| Compound | Symmetry | System | Method | Remark | Result |
|---|---|---|---|---|---|
| Li2MgIn | Fm-3m | Na substituting for Li, 1 in 16 | r2SCAN | - | density of states within about 0.4 eV of the Fermi level 0.284 states/eV per atom |
| Ti$_{2}$B$_{3}$ | Cmcm, orthorhombic | neutral B vacancy defect (site 1 of 3), 50-atom host supercell | HSE06 | - | density of states within about 0.4 eV of the Fermi level 0.250 states/eV per atom |
| ordered HfTa$_{1.5}$Nb$_{0.5}$C$_{3}$ | P-1, triclinic | - | HSE03 | - | density of states within about 0.4 eV of the Fermi level 0.248 states/eV per atom |
| GaSiTe$_{4}$ | I-4, tetragonal | - | HSE06 | - | density of states within about 0.4 eV of the Fermi level 0.556 states/eV per atom |
| WNi4 | I4/m | - | LDA | - | density of states within about 0.4 eV of the Fermi level 0.994 states/eV per atom |
| ordered CaZn$_{2}$In$_{0.5}$Ga$_{1.5}$ | P-4m2, tetragonal | Mg on the In site, 1 out of 4 | HISS | - | density of states within about 0.4 eV of the Fermi level 0.283 states/eV per atom |
| Sc2HfN2 | R-3m | neutral Sc vacancy, 35-atom cell | r2SCAN | - | density of states within about 0.4 eV of the Fermi level 0.495 states/eV per atom |
| AlInLa | P31m, trigonal | Ge on the In site, 1 out of 9 | r2SCAN | - | density of states within about 0.4 eV of the Fermi level 0.546 states/eV per atom |
| NbAsTe | C2/m, monoclinic | - | r2SCAN | - | density of states within about 0.4 eV of the Fermi level 0.569 states/eV per atom |
| Sn$_{5}$Ge$_{5}$Si$_{2}$ | Pm, monoclinic | C on the Ge site (next to 2 Ge and 2 Sn), 1 out of 10 | r²SCAN+SOC | - | density of states within about 0.4 eV of the Fermi level 0.109 states/eV per atom |
| Ni$_{4}$Pd$_{4}$Pt | I4/mmm, tetragonal | Fe on the Ni site, 1 out of 12 | PBEsol | - | density of states within about 0.4 eV of the Fermi level 1.345 states/eV per atom; spin polarisation near the Fermi level -48.05 %; net spin moment of the cell 16.32 μB; largest spin moment on one atom 3.160 μB |
| TlLu$_{3}$C | Pm-3m, cubic | La on the Lu site, 1 out of 24 | optB88-vdW | - | density of states within about 0.4 eV of the Fermi level 0.301 states/eV per atom |
| 1T-NbS2 | P-3m1 | Pt substituting for Nb, 1 in 9 | rev-vdW-DF2 | - | density of states within about 0.4 eV of the Fermi level 0.492 states/eV per atom |
| ordered Hf$_{4.5}$Zr$_{6.5}$TaN$_{12}$ | P3, trigonal | widely separated impurity pair | r2SCAN | - | density of states within about 0.4 eV of the Fermi level 0.264 states/eV per atom |
| ordered NbW$_{0.5}$Mo$_{0.5}$Se$_{4}$ | P-6m2, hexagonal | - | HSE06+D3(BJ) | - | density of states within about 0.4 eV of the Fermi level 0.333 states/eV per atom |
| 6R-tantalum disulfide | R3m, rhombohedral | Er on the Ta site (site 1 of 2), 1 out of 8 | rVV10 | - | density of states within about 0.4 eV of the Fermi level 0.599 states/eV per atom; spin polarisation near the Fermi level -23.13 % |
| ordered TiBr$_{0.5}$Cl$_{1.5}$I | Pm, monoclinic | - | LDA | doubtful: the cells may differ in a second way, such as a distortion that only some of them made, so their differences needn't come from the stated change | density of states within about 0.4 eV of the Fermi level 0.999 states/eV per atom |
| LaPtAlSi2 | I4mm | neutral La vacancy, 45-atom cell | HSE06 | - | density of states within about 0.4 eV of the Fermi level 0.267 states/eV per atom |
| Hf3AlC | Cmcm | S substituting for C, 1 in 6 | PBEsol | - | density of states within about 0.4 eV of the Fermi level 0.569 states/eV per atom |
| Ga$_{2}$PdRhLa | I-4m2, tetragonal | - | MS-B86bl | - | density of states within about 0.4 eV of the Fermi level 0.583 states/eV per atom |
| SnAuCu | I4/mmm, tetragonal | Li on the Au site, 1 out of 10 | r²SCAN+D3(BJ)-ATM | - | density of states within about 0.4 eV of the Fermi level 0.290 states/eV per atom |
| Ti$_{2}$N$_{2}$S | P6$_{3}$/mmc, hexagonal | - | HSE06 | - | density of states within about 0.4 eV of the Fermi level 0.012 states/eV per atom |
| Ga$_{2}$NiRh$_{4}$Y | P4/mmm, tetragonal | neutral Rh-on-Ni antisite defect, 32-atom host supercell | r²SCAN+rVV10 | - | density of states within about 0.4 eV of the Fermi level 0.523 states/eV per atom; spin polarisation near the Fermi level -32.75 %; net spin moment of the cell 6.278 μB; largest spin moment on one atom 1.046 μB |
| Ga$_{6}$N$_{5}$Sb | Pm, monoclinic | neutral Ga vacancy defect (site 3 of 6), 24-atom host supercell | HSE06 | - | density of states within about 0.4 eV of the Fermi level 0.102 states/eV per atom |
| Mo$_{2}$WZrS$_{8}$ | P-6m2, hexagonal | neutral Mo vacancy defect, 36-atom host supercell | LDA | - | density of states within about 0.4 eV of the Fermi level 0.189 states/eV per atom |
| Zr$_{3}$Nb$_{3}$GeSi$_{2}$ | P-62m, hexagonal | - | r2SCAN | - | density of states within about 0.4 eV of the Fermi level 0.587 states/eV per atom |
| ZnZr$_{2}$N | R-3m, rhombohedral | - | HSE06 | - | density of states within about 0.4 eV of the Fermi level 0.351 states/eV per atom |
| T′-phase lanthanum cuprate | - | Y on the La site, 1 out of 10 | N12 | - | density of states within about 0.4 eV of the Fermi level 0.256 states/eV per atom |
| Pd$_{2}$Ge | P31m, trigonal | Li on the Pd site (11-fold site), 1 out of 18 | HSE06 | - | density of states within about 0.4 eV of the Fermi level 0.158 states/eV per atom |
| LaCuO3 | R-3c | Mo substituting for Cu, 1 in 8 | PBEsol | - | density of states within about 0.4 eV of the Fermi level 0.267 states/eV per atom |
| Al$_{2}$GaAg$_{3}$ | Pmmn, orthorhombic | - | HSE06 | - | density of states within about 0.4 eV of the Fermi level 0.202 states/eV per atom |
| AgPt$_{3}$ | P-6m2, hexagonal | neutral Pt vacancy defect (next to 3 Ag and 9 Pt), 36-atom host supercell | N12 | - | density of states within about 0.4 eV of the Fermi level 1.155 states/eV per atom |